DFT results

r²SCAN run on CaCu5-type LaCu5 finished: interband ε2 (3 eV) = 11, interband ε2 (5 eV) = 7.6
r²SCAN+rVV10 run on C18H18N4O10S2 in P-1 finished: electron mass (along a) = 2.1 m_e, electron mass (at 12° from b) = 3.8 m_e, electron mass (at 7° from the normal to the ab plane) = 11 m_e
r²SCAN+rVV10 run on C8H14S4 in P-1 finished: electron density of states mass = 4.4 m_e, effective density of conduction states at 300 K = 2.3e+20 per cm³, distance to the next conduction band = 0.14 eV, hole mass = 15 m_e, hole density of states mass = 10 m_e, effective density of valence states at 300 K = 7.9e+20 per cm³
r²SCAN run on Pt2TiGa in I4/mmm finished: log moment slope with log volume = 0.94, hydrostatic bulk modulus = 206 GPa
r²SCAN+U run on Ba3Mn2PuO9 in P-3m1 finished: plasma frequency = 0.91 eV, rms Fermi velocity = 4.63 ×10⁵ m/s, resistivity times mean free path = 305 ×10⁻¹⁶ Ω m², lowest plasma frequency = 0.71 eV, highest plasma frequency = 1.21 eV, resistivity times mean free path along best axis = 182 ×10⁻¹⁶ Ω m²
r²SCAN run on Co2AuAl3 in P4/mmm finished: site moments (Co) = 0.93 μB
r²SCAN run on Ac(OH)S in P3m1 finished: mean Bader basin volume (Ac) = 23.1 Å³, mean Bader basin volume (O) = 13.4 Å³, mean Bader basin volume (H) = 2.4 Å³, mean Bader basin volume (S) = 31.4 Å³
r²SCAN run on Hf2TiPd2Al5 in P4/mbm finished: electrons per atom (filled shells, Al 3p) = 2.3, band centre from the Fermi level (filled shells, Al 3p) = -3.65 eV
r²SCAN run on Ti4MnRu3 in P4/mmm finished: reflectance (450 nm) = 56 %, reflectance (550 nm) = 56 %, reflectance (633 nm) = 56 %, reflectance (650 nm) = 56 %
r²SCAN run on La3NiZn in C2/m finished: mean Bader basin volume (La) = 26.5 Å³, mean Bader basin volume (Ni) = 23.7 Å³, mean Bader basin volume (Zn) = 27.0 Å³
r²SCAN run on Ca8AuIn2 in C2/m finished: permittivity at 633 nm (ε1) = -6.8, permittivity at 633 nm (ε2) = 11
r²SCAN run on Y2Au3ZnAl4 in P-4m2 finished: interband ε2 (3 eV) = 11, interband ε2 (5 eV) = 7.2